First-principles data

With DFT-PBEsol, we obtain for CuFeSe2 (space group P-42m) (-1.5% biaxial strain in the (001) plane) a magnetic moment per atom of 0.0 Bohr magnetons per atom.
With PW91, we obtain for HfCo4Al8 (space group I4/mmm, tetragonal) an average volume per atom of 14 A^3/atom.